First-principles data

Formula & Symmetry & Theory & Result \\
\hline
CdTl$_2$SnPo$_4$ & No. 121 & r2SCAN+rVV10 shifted to the HSE06 gap & calculated onset–gap separation (E$_{onset}$ − E$_{gap}$) 0.55 eV; direct absorption edge (α = 10 μm⁻¹) 1.40 eV; direct-transition absorption coefficient α(589 nm) 41 per μm; photovoltaic efficiency limit of a 0.5 μm film from direct optical transitions 3.7 % \\
CoFe$_3$Cr$_2$(PO$_4$)$_6$ & No. 146 & r2SCAN+U shifted to the HSE06 gap & refractive index at 589 nm (E ⊥ c) 1.93; n$_c$(589 nm) 1.92 \\